First-principles data

Task: estimate the r²SCAN+rVV10 result for a cubic Cu (111)/trigonal B2O3 (01-11) stack (remark: this method failed a lab check: work of separation).
Answer: W_sep 0.352 J m⁻²

Q: What does r²SCAN+rVV10 give for a cubic Ge (111)/monoclinic GeS2 (001) stack?
A: The W_sep is 0.270 J m⁻², the shortest nearest-neighbor distance across the interface is 2.64 Å and the dipole potential step across the interface is -0.133 eV.

Q: What does r²SCAN+rVV10 give for an orthorhombic ScGe (010)/tetragonal ZnSnP2 (110) stack (remark: this method failed a lab check: work of separation)?
A: The W_sep is 1.64 J m⁻².

Q: What does r²SCAN+rVV10 give for a cubic NdHg (110)/cubic KF (100) stack, coincidence cell 2 (remark: this method failed a lab check: work of separation)?
A: The W_sep is 0.558 J m⁻².

Q: What does r²SCAN+rVV10 give for a monoclinic AlWO4 (20-1)/TiO2 (110) (P4_2/mnm) stack?
A: The W_sep is 2.24 J m⁻², the shortest nearest-neighbor distance across the interface is 1.83 Å and the dipole potential step across the interface is 0.0868 eV.

Q: What does r²SCAN+rVV10 give for a cubic Na (110)/orthorhombic MoP2 (010) stack?
A: The W_sep is 1.19 J m⁻², the shortest nearest-neighbor distance across the interface is 2.78 Å and the work function of Na minus that of MoP2 is -2.03 eV.

Q: What does r²SCAN+rVV10 give for R-3m KSmS2(10-14) on P4mm BaTiO3(110), fit 2?
A: The W_sep is 1.00 J m⁻², the shortest nearest-neighbor distance across the interface is 2.27 Å and the dipole potential step across the interface is 0.490 eV.

Q: What does r²SCAN+rVV10 give for a tetragonal BaCu2O2 (100)/tetragonal SrCu2O2 (100) stack?
A: The W_sep is 1.70 J m⁻², the shortest nearest-neighbor distance across the interface is 1.83 Å and the dipole potential step across the interface is -0.724 eV.

Task: estimate the r²SCAN+rVV10 result for a trigonal PtSe2 (0001)/orthorhombic CaSO4 (001) stack (remark: this method failed a lab check: work of separation).
Answer: W_sep 0.253 J m⁻²

Task: estimate the r²SCAN+rVV10 result for a hexagonal La (0001)/tetragonal HfSiO4 (100) stack, coincidence cell 2 (remark: this method failed a lab check: work of separation).
Answer: W_sep 1.68 J m⁻²

Task: estimate the r²SCAN+rVV10 result for a tetragonal ZrO2 (100)/orthorhombic MgGeN2 (010) stack.
Answer: W_sep 1.71 J m⁻², shortest nearest-neighbor distance across the interface 1.86 Å and dipole potential step across the interface -1.48 eV

Q: What does r²SCAN+rVV10 give for the Ag (111)/Li-ended γ-LiAlO2-structured LiAlO2 (101) interface (remark: this method failed a lab check: a work of adhesion's change between two substrates)?
A: The W_sep is 0.540 J m⁻², the interfacial work of adhesion (bounded above by 2γ of the metal) is 0.537 J m⁻² and the contact angle θ is 125 degrees.

Q: What does r²SCAN+rVV10 give for a hexagonal Al5C3N (0001)/tetragonal ThOTe (001) stack?
A: The W_sep is 0.382 J m⁻², the shortest nearest-neighbor distance across the interface is 3.02 Å and the dipole potential step across the interface is -0.553 eV.

Task: estimate the r²SCAN+rVV10 result for a rhombohedral Sb (0001)/SiC (110) (F-43m) stack (remark: this method failed a lab check: work of separation).
Answer: W_sep 1.27 J m⁻²

Q: What does r²SCAN+rVV10 give for I-42d AgGaSe2(101) on P42/ncm AuI(001)?
A: The W_sep is 0.218 J m⁻², the shortest nearest-neighbor distance across the interface is 3.11 Å and the dipole potential step across the interface is 0.369 eV.

Q: What does r²SCAN+rVV10 give for an orthorhombic GeSe (100)/monoclinic Ba2Bi2O5 (100) stack?
A: The W_sep is 0.560 J m⁻², the shortest nearest-neighbor distance across the interface is 1.84 Å and the dipole potential step across the interface is 1.61 eV.

Q: What does r²SCAN+rVV10 give for a tetragonal PrOI (001)/cubic Ge (110) stack, coincidence cell 2?
A: The W_sep is 0.120 J m⁻², the shortest nearest-neighbor distance across the interface is 3.87 Å and the dipole potential step across the interface is -0.324 eV.

Q: What does r²SCAN+rVV10 give for a cubic Co2FeSi (110)/tetragonal BaTiO3 (110) stack (remark: this method failed a lab check: work of separation)?
A: The W_sep is 1.38 J m⁻².

Task: estimate the r²SCAN+rVV10 result for an orthorhombic SrGd2O4 (001)/cubic Ge (111) stack.
Answer: W_sep 1.28 J m⁻², shortest nearest-neighbor distance across the interface 1.85 Å and dipole potential step across the interface -1.32 eV

Q: What does r²SCAN+rVV10 give for P21/c Ca3WO6(10-1) on F-43m InSb(110)?
A: The W_sep is 0.678 J m⁻², the shortest nearest-neighbor distance across the interface is 2.03 Å and the dipole potential step across the interface is -0.730 eV.

Task: estimate the r²SCAN+rVV10 result for an orthorhombic BaCu2Se2 (101)/cubic Ge (111) stack.
Answer: W_sep 1.42 J m⁻², shortest nearest-neighbor distance across the interface 2.36 Å and dipole potential step across the interface -0.574 eV

Task: estimate the r²SCAN+rVV10 result for I41/a CaWO4(001) on Fm-3m LiCl(100).
Answer: W_sep 0.718 J m⁻², shortest nearest-neighbor distance across the interface 2.00 Å and dipole potential step across the interface -0.0489 eV

Task: estimate the r²SCAN+rVV10 result for a tetragonal CuAlS2 (101)/trigonal BaMg2Bi2 (0001) stack, coincidence cell 2.
Answer: W_sep 0.658 J m⁻², shortest nearest-neighbor distance across the interface 2.41 Å and dipole potential step across the interface 1.45 eV

Q: What does r²SCAN+rVV10 give for a cubic AgI (100)/hexagonal BaAgP (10-10) stack?
A: The W_sep is 1.04 J m⁻², the shortest nearest-neighbor distance across the interface is 2.48 Å and the dipole potential step across the interface is 1.04 eV.

Q: What does r²SCAN+rVV10 give for P42/nmc HfO2(101) on P42/nmc ZrO2(101)?
A: The W_sep is 3.09 J m⁻², the shortest nearest-neighbor distance across the interface is 2.06 Å and the dipole potential step across the interface is 0.108 eV.

Task: estimate the r²SCAN+rVV10 result for R-3m Bi(01-12) on P4/mmm TiAlN2(001) [rock salt (100)].
Answer: W_sep 1.25 J m⁻², shortest nearest-neighbor distance across the interface 3.04 Å and work function of Bi minus that of TiAlN2 2.47 eV

Q: What does r²SCAN+rVV10 give for a tetragonal AgInTe2 (001)/monoclinic Y2SiO5 (10-1) stack?
A: The W_sep is 0.633 J m⁻², the shortest nearest-neighbor distance across the interface is 2.06 Å and the dipole potential step across the interface is 0.330 eV.

Q: What does r²SCAN+rVV10 give for Pm-3m ScPt(111) on Pmc21 AlInN2(100) [wurtzite (11-20)], fit 2 (remark: this method failed a lab check: work of separation)?
A: The W_sep is 3.14 J m⁻².

Q: What does r²SCAN+rVV10 give for a cubic HoTl (110)/orthorhombic La2TiO5 (010) stack (remark: this method failed a lab check: work of separation)?
A: The W_sep is 1.72 J m⁻².

Q: What does r²SCAN+rVV10 give for R-3m RbTmS2(0001) on P63mc InN(10-10)?
A: The W_sep is 0.370 J m⁻², the shortest nearest-neighbor distance across the interface is 3.16 Å and the dipole potential step across the interface is -2.93 eV.

Task: estimate the r²SCAN+rVV10 result for Fd-3m Bi2Ru2O7(111) on P-3m1 PtSe2(0001).
Answer: W_sep 0.776 J m⁻², shortest nearest-neighbor distance across the interface 2.62 Å and work function of Bi2Ru2O7 minus that of PtSe2 -1.20 eV

Task: estimate the r²SCAN+rVV10 result for P-3m1 PtSe2(0001) on Pm-3n Nb3Pt(111).
Answer: W_sep 2.43 J m⁻², shortest nearest-neighbor distance across the interface 2.60 Å and work function of PtSe2 minus that of Nb3Pt 1.03 eV